Simulation summary

## LaHI2 in P63/mmc
optB88-vdW results
VRH shear modulus G: 14.66 GPa
isotropic Young's modulus in the Voigt–Reuss–Hill (VRH) scheme: 36.67 GPa
C11: 68.48 GPa
C12: 17.73 GPa
C13: 9.37 GPa

## FrScS₂ in P6₃/mmc
PET-MAD-S 1.6 (machine-learned potential) results
VRH shear modulus G: 25.27 GPa
isotropic Young's modulus in the Voigt–Reuss–Hill (VRH) scheme: 65.45 GPa
C11: 90.25 GPa
C12: 37.54 GPa
C13: 25.98 GPa
C33: 121.1 GPa

## Pb₃CdTe₄ in C2/m
GGA-PBEsol results
VRH shear modulus G: 20.14 GPa
isotropic Young's modulus in the Voigt–Reuss–Hill (VRH) scheme: 52.87 GPa
isotropic Poisson ratio (VRH): 0.312
polycrystalline longitudinal sound velocity: 3.011 km s⁻¹
vt (polycrystal): 1.573 km s⁻¹

## CdNi₂AuN in P4/mmm
PET-OMat-S (machine-learned potential) results
VRH shear modulus G: 29.12 GPa
isotropic Young's modulus in the Voigt–Reuss–Hill (VRH) scheme: 81.69 GPa
C11: 229.3 GPa
C12: 171.6 GPa
C13: 91.89 GPa
C33: 156.1 GPa

## HfTeHBr in R3m
MACE-MPA-0+D3(BJ) (machine-learned potential) results
VRH shear modulus G: 29.55 GPa
isotropic Young's modulus in the Voigt–Reuss–Hill (VRH) scheme: 74.35 GPa
C11: 121.7 GPa
C12: 47.08 GPa
C13: 14.84 GPa
C33: 82.34 GPa

## ordered Hg₀.₂Zn₀.₈Se₀.₂Te₀.₈ in Cm
PET-OMAD-S (machine-learned potential) results
VRH shear modulus G: 20.10 GPa
isotropic Young's modulus in the Voigt–Reuss–Hill (VRH) scheme: 52.95 GPa
isotropic Poisson ratio (VRH): 0.317
polycrystalline longitudinal sound velocity: 3.465 km s⁻¹
vt (polycrystal): 1.794 km s⁻¹
θD from elastic constants: 197.0 K

## Rb₂AuCl in P4/mmm
PET-OMat-S (machine-learned potential) results
VRH shear modulus G: 7.83 GPa
isotropic Young's modulus in the Voigt–Reuss–Hill (VRH) scheme: 19.78 GPa
C11: 28.87 GPa
C12: 5.78 GPa
C13: 6.04 GPa
C33: 31.99 GPa

## ordered ScRhTe₀.₂₅S₀.₇₅ in P4̄3m
GGA-PBEsol results
VRH shear modulus G: 39.11 GPa
isotropic Young's modulus in the Voigt–Reuss–Hill (VRH) scheme: 106.6 GPa
highest zone-center phonon frequency of the computed cell: 296.6 1/cm
enthalpy of mixing ΔH_mix from the F4̄3m end members ScRhTe and ScRhS: 40.37 meV per atom
isotropic Poisson ratio (VRH): 0.363
polycrystalline longitudinal sound velocity: 5.329 km s⁻¹

## In₅Ga₂P₇ in I4̄m2
PET-OMAD-S (machine-learned potential) results
VRH shear modulus G: 33.62 GPa
isotropic Young's modulus in the Voigt–Reuss–Hill (VRH) scheme: 86.71 GPa
C11: 120.1 GPa
C12: 31.24 GPa
C13: 54.20 GPa
C33: 99.25 GPa

## ordered Ga₀.₃₇₅Al₀.₆₂₅As₀.₅Sb₀.₅ in R3m
PET-OMAD-S (machine-learned potential) results
VRH shear modulus G: 30.12 GPa
isotropic Young's modulus in the Voigt–Reuss–Hill (VRH) scheme: 76.52 GPa
C11: 98.68 GPa
C12: 33.75 GPa
C13: 31.09 GPa
C33: 110.8 GPa

## ordered Cd₀.₂Mg₀.₈S₀.₂Se₀.₈ in I4̄m2
PET-OMAD-S (machine-learned potential) results
VRH shear modulus G: 13.44 GPa
isotropic Young's modulus in the Voigt–Reuss–Hill (VRH) scheme: 36.89 GPa
C11: 71.28 GPa
C12: 31.33 GPa
C13: 42.75 GPa
C33: 58.42 GPa

## BaAuAlGe₂ in I4mm
MACE-MPA-0 (machine-learned potential) results
VRH shear modulus G: 22.55 GPa
isotropic Young's modulus in the Voigt–Reuss–Hill (VRH) scheme: 59.35 GPa
C11: 75.94 GPa
C12: 40.53 GPa
C13: 41.24 GPa
C33: 85.85 GPa

## Ba₂SrO₃ in Immm
SevenNet-0 (machine-learned potential) results
VRH shear modulus G: 33.51 GPa
isotropic Young's modulus in the Voigt–Reuss–Hill (VRH) scheme: 86.29 GPa
isotropic Poisson ratio (VRH): 0.288
polycrystalline longitudinal sound velocity: 4.515 km s⁻¹
vt (polycrystal): 2.465 km s⁻¹
θD from elastic constants: 298.6 K

## Ca₃Mg₃In₂ in P6̄2m
PET-OMAD-S (machine-learned potential) results
VRH shear modulus G: 14.29 GPa
isotropic Young's modulus in the Voigt–Reuss–Hill (VRH) scheme: 36.92 GPa
C11: 53.76 GPa
C12: 16.74 GPa
C13: 26.59 GPa
C33: 29.00 GPa

## KHI2 in I4/mcm
SevenNet-0 (machine-learned potential) results
VRH shear modulus G: 3.70 GPa
isotropic Young's modulus in the Voigt–Reuss–Hill (VRH) scheme: 9.63 GPa
C11: 13.86 GPa
C12: 9.96 GPa
C13: 2.09 GPa
C33: 16.92 GPa

## Ag₂CdSnSe₂Te₂ in Fmm2
GGA-PBEsol results
VRH shear modulus G: 13.24 GPa
isotropic Young's modulus in the Voigt–Reuss–Hill (VRH) scheme: 36.40 GPa
isotropic Poisson ratio (VRH): 0.374
polycrystalline longitudinal sound velocity: 3.323 km s⁻¹
vt (polycrystal): 1.490 km s⁻¹
θD from elastic constants: 161.2 K

## Ba₄Pb₂BiAsSb₂ in Pm
PET-MAD-S 1.6 (machine-learned potential) results
VRH shear modulus G: 10.02 GPa
isotropic Young's modulus in the Voigt–Reuss–Hill (VRH) scheme: 26.65 GPa
isotropic Poisson ratio (VRH): 0.330
polycrystalline longitudinal sound velocity: 2.564 km s⁻¹
vt (polycrystal): 1.291 km s⁻¹
θD from elastic constants: 124.8 K

## ordered Hg₀.₂₅Zn₀.₇₅S₀.₂₅Te₀.₇₅ in R3m
PET-OMAD-S+D3(BJ) (machine-learned potential) results
VRH shear modulus G: 19.41 GPa
isotropic Young's modulus in the Voigt–Reuss–Hill (VRH) scheme: 52.09 GPa
C11: 80.96 GPa
C12: 38.02 GPa
C13: 37.94 GPa
C33: 108.5 GPa

## Mo₂SnC in P6̄m2
PET-OMAD-S (machine-learned potential) results
VRH shear modulus G: 78.69 GPa
isotropic Young's modulus in the Voigt–Reuss–Hill (VRH) scheme: 208.3 GPa
C11: 313.8 GPa
C12: 150.6 GPa
C13: 127.3 GPa
C33: 333.3 GPa

## BaCdSn2Te4 in P2/m
PET-OMAD-S (machine-learned potential) results
VRH shear modulus G: 14.30 GPa
isotropic Young's modulus in the Voigt–Reuss–Hill (VRH) scheme: 38.14 GPa
isotropic Poisson ratio (VRH): 0.334
polycrystalline longitudinal sound velocity: 3.025 km s⁻¹
vt (polycrystal): 1.511 km s⁻¹
θD from elastic constants: 157.3 K

## Hg₃Se₂Te in Pmm2
Stillinger-Weber (force field) results
VRH shear modulus G: 16.85 GPa
isotropic Young's modulus in the Voigt–Reuss–Hill (VRH) scheme: 45.25 GPa
isotropic Poisson ratio (VRH): 0.343
polycrystalline longitudinal sound velocity: 2.929 km s⁻¹
vt (polycrystal): 1.433 km s⁻¹
θD from elastic constants: 154.3 K

## Cs₂Zn₂SnTe₄ in C2/m
PET-OMAD-S (machine-learned potential) results
VRH shear modulus G: 12.34 GPa
isotropic Young's modulus in the Voigt–Reuss–Hill (VRH) scheme: 31.11 GPa
isotropic Poisson ratio (VRH): 0.261
polycrystalline longitudinal sound velocity: 2.640 km s⁻¹
vt (polycrystal): 1.503 km s⁻¹
θD from elastic constants: 152.6 K

## HfGe₃Si₂N₈ in R3m
PET-OMat-S (machine-learned potential) results
VRH shear modulus G: 110.7 GPa
isotropic Young's modulus in the Voigt–Reuss–Hill (VRH) scheme: 285.9 GPa
C11: 412.3 GPa
C12: 152.6 GPa
C13: 119.2 GPa
C33: 448.2 GPa

## ordered In₀.₄Ga₀.₂Al₀.₄As in Imm2
PET-MAD-S 1.6+D3(BJ) (machine-learned potential) results
VRH shear modulus G: 33.47 GPa
isotropic Young's modulus in the Voigt–Reuss–Hill (VRH) scheme: 85.59 GPa
isotropic Poisson ratio (VRH): 0.279
Vickers hardness (empirical model): 5.054 GPa
polycrystalline longitudinal sound velocity: 4.712 km s⁻¹
vt (polycrystal): 2.610 km s⁻¹

## In₃Ga₂AlAs₆ in P3m1
GGA-PBEsol results
VRH shear modulus G: 30.76 GPa
isotropic Young's modulus in the Voigt–Reuss–Hill (VRH) scheme: 78.99 GPa
C11: 103.7 GPa
C12: 42.93 GPa
C13: 32.04 GPa
C33: 127.7 GPa

## Mg3HfTi2Ir3Ga3 in Imm2
MACE-MPA-0+D3(BJ) (machine-learned potential) results
VRH shear modulus G: 59.68 GPa
isotropic Young's modulus in the Voigt–Reuss–Hill (VRH) scheme: 161.8 GPa
highest zone-center phonon frequency of the computed cell: 380.8 1/cm
enthalpy of mixing ΔH_mix from the F4̄3m end members MgTiIrGa and MgHfIrGa: 0.151 meV per atom
isotropic Poisson ratio (VRH): 0.355
polycrystalline longitudinal sound velocity: 5.062 km s⁻¹

## RbCaCO3F in P-6m2
SevenNet-0+D3(BJ) (machine-learned potential) results
VRH shear modulus G: 23.95 GPa
isotropic Young's modulus in the Voigt–Reuss–Hill (VRH) scheme: 62.36 GPa
C11: 88.24 GPa
C12: 33.54 GPa
C13: 32.64 GPa
C33: 99.19 GPa

## CoAuNi in I4mm
EAM (force field) results
VRH shear modulus G: 38.16 GPa
isotropic Young's modulus in the Voigt–Reuss–Hill (VRH) scheme: 105.6 GPa
C11: 207.1 GPa
C12: 113.9 GPa
C13: 144.4 GPa
C33: 151.6 GPa

## Ge₆S₅Se in C2/m
GGA-PBEsol results
VRH shear modulus G: 50.75 GPa
isotropic Young's modulus in the Voigt–Reuss–Hill (VRH) scheme: 122.9 GPa
isotropic Poisson ratio (VRH): 0.211
polycrystalline longitudinal sound velocity: 5.366 km s⁻¹
vt (polycrystal): 3.248 km s⁻¹
θD from elastic constants: 397.7 K

## Mg2AgAl in P63/mmc
EAM (force field) results
VRH shear modulus G: 15.17 GPa
isotropic Young's modulus in the Voigt–Reuss–Hill (VRH) scheme: 41.74 GPa
C11: 92.70 GPa
C12: 66.63 GPa
C13: 33.33 GPa
C33: 69.79 GPa

## Na₂GeN₂ in I4/mmm
PET-OMat-S (machine-learned potential) results
VRH shear modulus G: 18.01 GPa
isotropic Young's modulus in the Voigt–Reuss–Hill (VRH) scheme: 46.51 GPa
isotropic Poisson ratio (VRH): 0.291

## Ti₂VC in P6₃/mmc
PET-OMat-S (machine-learned potential) results
VRH shear modulus G: 60.75 GPa
isotropic Young's modulus in the Voigt–Reuss–Hill (VRH) scheme: 159.3 GPa
C11: 276.1 GPa
C12: 107.4 GPa
C13: 64.55 GPa
C33: 248.1 GPa